* Be₂GeO₄ in I4̄2d, temperature: 300, bands: hse06, carriers: electrons, doping: 19: strained cells' levels (r²SCAN, without spin-orbit coupling) conduction-band deformation potential 5.2 eV
* zinc blende gallium(III) nitride in F4̄3m, temperature: 300, bands: hse06, carriers: electrons, doping: 19: strained cells' levels (r²SCAN, without spin-orbit coupling) conduction-band deformation potential 6.5 eV
* bismuth trisulfide in P3̄m1, temperature: 300, bands: hse06, carriers: electrons, doping: 19: strained cells' levels (r²SCAN, without spin-orbit coupling) conduction-band deformation potential 4.4 eV
* NaScTe2 in R-3m, temperature: 600, bands: hse06, carriers: electrons, doping: 19: strained cells' levels (r²SCAN, without spin-orbit coupling) conduction-band deformation potential 2.0 eV
* tin(IV) selenide in Pmc2₁, temperature: 300, bands: hse06, carriers: electrons, doping: 19: strained cells' levels (r²SCAN, without spin-orbit coupling) conduction-band deformation potential 2.4 eV
* barium strontium sulfide (BaSrS₂) in R3̄m, temperature: 300, carriers: electrons, doping: 19: DFT (r2SCAN) conduction-band deformation potential 4.1 eV, electronic contribution to the dielectric constant as entered in AMSET 4.4, static dielectric constant used in AMSET 11.8, effective polar-mode energy Epo 33 meV, longitudinal modulus used as AMSET input 87 GPa
* Bi₂SeS₂ in R3̄m, temperature: 300, bands: hse06, carriers: electrons, doping: 19: strained cells' levels (r²SCAN, without spin-orbit coupling) conduction-band deformation potential 3.9 eV
* sulvanite copper niobium sulfide in P4̄3m, temperature: 600, bands: hse06, carriers: electrons, doping: 21: strained cells' levels (r²SCAN, without spin-orbit coupling) conduction-band deformation potential 2.5 eV